[r2SCAN] triclinic Pb2SiO4 (space group P-1): electrons per atom (filled shells, Pb 6s) = 1.7, band centre from the valence band top (filled shells, Pb 6s) = -5.76 eV, electrons per atom (filled shells, Pb 6p) = 1.1, band centre from the valence band top (filled shells, Pb 6p) = -2.94 eV, electrons per atom (filled shells, Si 3p) = 0.9, band centre from the valence band top (filled shells, Si 3p) = -5.15 eV
[r2SCAN] monoclinic La2Cu3Ga2 (space group C2/m): electrons per atom (filled shells, Ga 4s) = 1.2, band centre from the Fermi level (filled shells, Ga 4s) = -6.18 eV, electrons per atom (filled shells, Ga 4p) = 2.5, band centre from the Fermi level (filled shells, Ga 4p) = -2.09 eV
[r2SCAN+U] tetragonal CeOCl (space group P4/nmm): electrons per atom (filled shells, Cl 3p) = 5.4, band centre from the valence band top (filled shells, Cl 3p) = -4.57 eV
[r2SCAN] Fe2CrGe (space group F-43m): electrons per atom (filled shells, Ge 4p) = 3.3, band centre from the Fermi level (filled shells, Ge 4p) = -4.61 eV
[r2SCAN+rVV10] triclinic C16H20NiO10 (space group P-1): electrons per atom (filled shells, O 2p) = 4.8, band centre from the valence band top (filled shells, O 2p) = -5.00 eV
[r2SCAN] tetragonal ZrTi2AuN (space group P4/mmm): electrons per atom (filled shells, N 2p) = 4.2, band centre from the Fermi level (filled shells, N 2p) = -5.26 eV
[r2SCAN] hexagonal Ba2Sr3Al5Sn (space group P-6m2): electrons per atom (filled shells, Sn 5p) = 4.2, band centre from the Fermi level (filled shells, Sn 5p) = -1.12 eV
[r2SCAN] rhombohedral LuSc(BO3)2 (space group R-3): electrons per atom (filled shells, Lu 5d) = 1.1, band centre from the valence band top (filled shells, Lu 5d) = -3.26 eV, electrons per atom (filled shells, Lu 4f) = 14, band centre from the valence band top (filled shells, Lu 4f) = -1.78 eV, electrons per atom (filled shells, Sc 3d) = 1.1, band centre from the valence band top (filled shells, Sc 3d) = -3.08 eV
[r2SCAN+rVV10] orthorhombic CsZnUTe3 (space group Cmcm): electrons per atom (filled shells, Cs 5p) = 6.0, band centre from the valence band top (filled shells, Cs 5p) = -9.73 eV, electrons per atom (filled shells, Zn 3d) = 10, band centre from the valence band top (filled shells, Zn 3d) = -8.18 eV, electrons per atom (filled shells, U 6d) = 2.1, electrons per atom (filled shells, U 5f) = 3.3
[r2SCAN] orthorhombic AgAuZn (space group Imm2): electrons per atom (filled shells, Ag 4d) = 9.9, band centre from the Fermi level (filled shells, Ag 4d) = -5.05 eV, electrons per atom (filled shells, Au 5d) = 9.8, band centre from the Fermi level (filled shells, Au 5d) = -4.79 eV, electrons per atom (filled shells, Zn 3d) = 10, band centre from the Fermi level (filled shells, Zn 3d) = -7.82 eV
[r2SCAN+rVV10] LaAgSnTe3 (space group Cmcm): electrons per atom (filled shells, Ag 4d) = 9.8, band centre from the valence band top (filled shells, Ag 4d) = -4.33 eV, electrons per atom (filled shells, La 5d) = 2.0, electrons per atom (filled shells, La 4f) = 0.2, band centre from the valence band top (filled shells, La 4f) = -1.23 eV, electrons per atom (filled shells, Sn 5s) = 1.9
[r2SCAN+rVV10] tetragonal La2Y2CSb2 (space group I4/mmm): electrons per atom (filled shells, Sb 5s) = 1.5, band centre from the Fermi level (filled shells, Sb 5s) = -9.74 eV, electrons per atom (filled shells, Sb 5p) = 3.8, band centre from the Fermi level (filled shells, Sb 5p) = -2.97 eV